Calculated properties

With hybrid DFT (HSE06), we obtain for a nanosheet of ordered Hf₀.₅Zr₀.₅STe₀.₇₅Se₀.₂₅ (remark: doubtful: it includes the strain energy of another functional's geometry) an energy of mixing from HfZrS2Se2 and HfZrS2Te2 as such sheets of 0.555 meV/atom.

Calculations on a nanosheet of ordered Hf₀.₅Zr₀.₅STe₀.₅Se₀.₅ with PET-MAD-S 1.6 (machine-learned potential) yield an energy of mixing from HfZrS2Se2 and HfZrS2Te2 as such sheets of -0.460 meV/atom.

With DFT-PBEsol, we obtain for a nanosheet of ordered Hf₀.₅Zr₀.₅STe₀.₂₅Se₀.₇₅ an energy of mixing from HfZrS2Se2 and HfZrS2Te2 as such sheets of 2.612 meV/atom.